Crystal; Symmetry; Case; Method; Remark; Result
Sr2RuFeSe6; C2/m; -; HSE12; not the ground state; max. atomic spin moment ms 3.847 Bohr magnetons
Zr2Nb3Fe intermetallic; P63/mmc; -; PBE; -; max. atomic spin moment ms 0.030 Bohr magnetons
CuGeF6; P-1; -; PBE0-1/3; -; max. atomic spin moment ms 0.884 Bohr magnetons
SmSeF; R-3m; -; r2SCAN; -; max. atomic spin moment ms 4.993 Bohr magnetons
C12H12Br2Cl2CuN2; P-1; -; N12-SX; -; max. atomic spin moment ms 0.599 Bohr magnetons
K5FeO4; Pmmn; -; r2SCAN; -; max. atomic spin moment ms 3.950 Bohr magnetons
Mn2FeF9; C2/c; -; r2SCAN; -; max. atomic spin moment ms 4.310 Bohr magnetons
NiVO4 (nickel vanadium oxide); C2/m; uniaxial strain ε = -1.5% along [010]; HSE06; -; max. atomic spin moment ms 0.921 Bohr magnetons
Sr2MnO3 (strontium manganese oxide); C2/c; +1% biaxial strain parallel to (001); PBEsol; not the ground state; "max. atomic spin moment ms 4.109 Bohr magnetons; strain energy 1.163 meV atom⁻¹; average in-plane stress (σxx + σyy)/2 (tensile > 0) 1.380 GPa"
UGa; P-6m2; -; PBEsol+SOC; doubtful; max. atomic spin moment ms 0.040 Bohr magnetons
wolframite-type MnMoO4; P2/c; under biaxial strain of -2.25% in the (001) plane, other dimensions fixed; HSE06; -; max. atomic spin moment ms 4.452 Bohr magnetons
LiFeBr2I2; C2; -; vdW-DF2; -; max. atomic spin moment ms 3.533 Bohr magnetons
SrCuCrS3 (strontium copper chromium sulfide); P21/m; up-down-up-down spin configuration; HSE06; -; max. atomic spin moment ms 2.984 Bohr magnetons
UZr2O6 (uranium zirconium oxide); C2/m; -; r2SCAN; -; max. atomic spin moment ms 1.996 Bohr magnetons
CaVI4 (calcium vanadium iodide); P2/m; -; HSE06+D3(BJ); -; max. atomic spin moment ms 2.688 Bohr magnetons
Sc6IrCo5 intermetallic; Cmmm; uniaxial strain ε = +4.5% along [001]; r2SCAN; doubtful; "max. atomic spin moment ms 1.212 Bohr magnetons; strain energy 16.11 meV atom⁻¹; longitudinal stress in uniaxial tension (+) or compression (−) 6.954 GPa"
Sr2RuFeO6 (strontium ruthenium iron oxide); C2/m; uniaxial strain ε = +0.5% along [100]; BEEF-vdW; doubtful: the result may owe much to the strain of another method's geometry; max. atomic spin moment ms 3.743 Bohr magnetons
MnPdPtO6 (manganese palladium platinum oxide); P-31m; -; revPBE0; not the ground state; max. atomic spin moment ms 3.192 Bohr magnetons
langasite Ba3Fe3Si2TaO14; -; magnetic moments in a 120° arrangement; PBEsol+U; -; "max. atomic spin moment ms 3.693 Bohr magnetons; ΔE vs. the FM-start solution -35.54 meV per Fe atom"
CoFeBi2O8 (cobalt iron bismuth oxide); Cmmm; P = 3 GPa; HSE06; -; max. atomic spin moment ms 2.481 Bohr magnetons
TlCdCrBr6; P312; -; mTASK; -; max. atomic spin moment ms 3.363 Bohr magnetons
Ba2MnO3; P-3m1; -; PBEsol+SOC; -; "max. atomic spin moment ms 4.445 Bohr magnetons; maximum absolute local orbital moment 0.001 Bohr magnetons"
Ag2MnCl4 (silver manganese chloride); I-4; -; LDA+U; -; max. atomic spin moment ms 4.533 Bohr magnetons
Sr3NiO4; R-3c; -; HSE06; -; max. atomic spin moment ms 1.482 Bohr magnetons
La3MnAlS7 (lanthanum manganese aluminum sulfide); P63; ferromagnetic (0001) planes stacked antiferromagnetically; r2SCAN; -; "max. atomic spin moment ms 4.297 Bohr magnetons; energy relative to the FM-initialized state -97.71 meV per Mn atom"
Pb2Mn2STe3; C2/m; on the lattice of Pb2Cd2STe3; LDA; -; max. atomic spin moment ms 4.548 Bohr magnetons
Ni3Nb2S8 (nickel niobium sulfide); P-3m1; -; r2SCAN+D3(BJ); not the ground state; max. atomic spin moment ms 1.340 Bohr magnetons
UCuAs2; P4/nmm; +1% biaxial strain in the (001) plane; r2SCAN; doubtful: differences from other cells or methods may come from unequal k-meshes, smearings or other settings; max. atomic spin moment ms 2.244 Bohr magnetons
Ti3Au2In intermetallic; P4/mmm; P = 16 GPa; HSE06; doubtful; max. atomic spin moment ms 0.794 Bohr magnetons
RbLi2CrO4 (rubidium lithium chromium oxide); I-42m; ferromagnetic (001) planes stacked antiferromagnetically; LDA+U; -; max. atomic spin moment ms 1.015 Bohr magnetons
FeTlO3 (iron thallium oxide); R-3; +1.5% shear, axes [1-100] and [11-20]; r2SCAN; -; "max. atomic spin moment ms 2.416 Bohr magnetons; strain energy 0.480 meV atom⁻¹; shear component of the stress tensor 0.709 GPa"
U2O2Te; I4/mmm; -; PBEsol; -; max. atomic spin moment ms 2.038 Bohr magnetons